Simulation summary

Hf2ZrSe5Te [#8] / r2SCAN+rVV10 / computed VBM–CBM gap 0.3 eV
TlSbTeO6 [P312], +2% biaxial strain in the (0001) plane, other dimensions held / DFT-HSE06 / computed VBM–CBM gap 2.6 eV
IrAl5 [#47], +2.4% biaxial strain in the (010) plane, other dimensions held / DFT-HSE06 / computed VBM–CBM gap 0.0 eV
Ti4O2PSe [#187] / DFT-HSE06 / computed VBM–CBM gap 0.0 eV
RbCdP [#187], on the lattice of CsCdP / DFT-HSE06 / computed VBM–CBM gap 0.6 eV
VPtGe [#11], +1.5% biaxial strain in the (100) plane / rMS-RPBEl / computed VBM–CBM gap 0.0 eV
CsZn4BiAs2 [#123], +2% uniaxial strain along [001] / DFT-HSE06 (remark: doubtful) / computed VBM–CBM gap 0.2 eV
Te2O2I7Br [#1], on the lattice of W2O2I7Br / DFT-HSE06 / computed VBM–CBM gap 0.7 eV